With HSE06 on r2SCAN geometries, we obtain for a Ga atom (bonded to 4 O at 1.82 to 1.85 Å) in non-crystalline InGaZnO₄ (pristine, quenched model 6) (remark: such values missed their lab check; a learned potential made the glass) a C_Q (e²qQ/h) of ⁷¹Ga of 9.4 MHz.